Computed values

We ran r2SCAN on Al2Th2O5S2 (I4/mmm) and found that its K$_{0}$ is 131 GPa.

When germanium(IV) oxide (#60) is calculated with r2SCAN, the K$_{0}$ is 250 GPa. Experiment gives GeO2 (amorphous) a bulk modulus of 23 GPa.

When V$_{2}$Hg$_{3}$O$_{6}$ (#12) is calculated with r2SCAN, the K$_{0}$ is 38 GPa.

We ran r2SCAN on Nb$_{4}$Ca$_{2}$SrNaO$_{12}$ (#59) and found that its K$_{0}$ is 174 GPa.

We ran PBEsol on Co$_{2}$YSi$_{2}$ (#139) and found that its K$_{0}$ is 160 GPa.

When Zn$_{2}$Sc$_{7}$B$_{10}$ (#65) is calculated with r2SCAN, the K$_{0}$ is 146 GPa.

When AlFe$_{2}$Si (#225) is calculated with r2SCAN, the K$_{0}$ is 241 GPa.

When ZrIBr (#8) is calculated with r2SCAN, the K$_{0}$ is 21 GPa.

When CuCo$_{4}$Nb$_{3}$Ti$_{2}$Ge$_{5}$ (#62) is calculated with r2SCAN, the K$_{0}$ is 173 GPa.

When HfHg$_{3}$Te$_{2}$Br$_{6}$ (#164) is calculated with r²SCAN+rVV10, the K$_{0}$ is 23 GPa.

When Zn$_{2}$HgSe$_{3}$ (#9) is calculated with r2SCAN, the K$_{0}$ is 60 GPa.

We ran r²SCAN+U on MoVO$_{5}$F (#2) and found that its K$_{0}$ is 36 GPa.

When CuBO$_{2}$ (#119) is calculated with r2SCAN, the K$_{0}$ is 222 GPa.

When ThNaS$_{2}$ (#166) is calculated with r²SCAN+rVV10, the K$_{0}$ is 54 GPa.

We ran r2SCAN on Mn5FeAs4 (C2/m) and found that its K$_{0}$ is 75 GPa.

We ran r²SCAN+U on ZnMo2O4 (Fd-3m) and found that its K$_{0}$ is 169 GPa.

We ran r2SCAN on BeIr$_{2}$LaSi (#107) and found that its K$_{0}$ is 120 GPa.

When BiGeSbO$_{5}$ (#9) is calculated with r²SCAN+rVV10, the K$_{0}$ is 79 GPa.

When Be$_{4}$Zn$_{5}$MgS$_{10}$ (#8) is calculated with r2SCAN, the K$_{0}$ is 82 GPa.

When Sc2PbN (P63/mmc) is calculated with PBEsol, the K$_{0}$ is 110 GPa.

When Hf4SnGe3Te4 (P-42m) is calculated with r2SCAN, the K$_{0}$ is 39 GPa.

When HgErRbCl$_{6}$ (#149) is calculated with r²SCAN+rVV10, the K$_{0}$ is 16 GPa.

We ran r2SCAN on TaBi$_{7}$O$_{16}$ (#2) and found that its K$_{0}$ is 62 GPa.

When BeNbTe (Cmcm) is calculated with r²SCAN+rVV10, the K$_{0}$ is 53 GPa.

When Pt$_{2}$CsAs$_{3}$ (#166) is calculated with r2SCAN, the K$_{0}$ is 28 GPa.

We ran r2SCAN on ZnMgF$_{4}$ (#65) and found that its K$_{0}$ is 111 GPa.

When TiTaVO6 (I41md) is calculated with r²SCAN+U, the K$_{0}$ is 231 GPa.

We ran r²SCAN+rVV10 on Hg$_{2}$Mg$_{2}$Te$_{3}$I$_{2}$ (#115) and found that its K$_{0}$ is 22 GPa.

When NbSnBaRbO$_{6}$ (#129) is calculated with r2SCAN, the K$_{0}$ is 169 GPa.

We ran r2SCAN on PdLiH$_{2}$ (#141) and found that its K$_{0}$ is 91 GPa.

When Bi$_{8}$SnSe (#44) is calculated with r²SCAN+rVV10, the K$_{0}$ is 35 GPa.

When Cu3Ga (P63/mmc) is calculated with r2SCAN, the K$_{0}$ is 150 GPa.